| crystal | case | theory | remark | stable charge across the gap of Ge [e] |
|---|---|---|---|---|
| an O vacancy near the interface of GeO2 on Ge(110) | 0.3 Å into the amorphous GeO2 from interface 1, at a site bonded to 2 Ge | r2SCAN | one site in one model; shallow levels aren't counted | 0.00 |